DFT results

Q: What does DFT-HSE06 give for a Ru-for-Si substitution (Ru_Si) in 3C-silicon carbide (F4̄3m, no. 216) (3C polytype, charge +1, spin 1/2, about D2d symmetry, nucleus: Si with 4 C at 1.88 to 1.90 Å, 3.12 Å from the atom with the most spin, mean of 8 alike) (remark: the isotropic part lacks core polarization)?
A: The smallest-magnitude principal value of the ²⁹Si hyperfine tensor is -4.97 MHz, the ²⁹Si hyperfine parameter A2 (principal values ordered by magnitude) is -5.48 MHz and the silicon-29 hyperfine interaction along the principal axis of strongest coupling is -8.88 MHz.

Q: What does DFT-HSE06 give for a Fe interstitial neighboring a substitutional Au atom (Feᵢ–Au_Si) in diamond cubic silicon (Fd3̄m, no. 227) (charge +1, spin 1, about Cs symmetry, nucleus: Si with 3 Si at 2.34 to 2.35 Å, 1 Au at 2.48 Å and 1 Fe at 2.85 Å, 2.85 Å from the atom with the most spin) (remark: may be spin-contaminated; the isotropic part lacks core polarization)?
A: The smallest-magnitude principal value of the ²⁹Si hyperfine tensor is 16.7 MHz, the ²⁹Si hyperfine parameter A2 (principal values ordered by magnitude) is 18.5 MHz and the silicon-29 hyperfine interaction along the principal axis of strongest coupling is 60.7 MHz.